DFT results

4H-SiC, As_i, 4H polytype, neutral, 1 unpaired electron
functional: hybrid DFT (HSE06)
remark: from a small supercell, whose images affect the defect strongly
distance between As and its 3 nearest Si neighbours: 2.18 Å
harmonic arsenic–silicon stretch constant for the 3 closest silicon atoms: 16.1 eV/Å²
distance between As and its 4th closest Si neighbour: 2.21 Å
bond-stretching force constant k between As and its 4th closest Si atom: 14.8 eV/Å²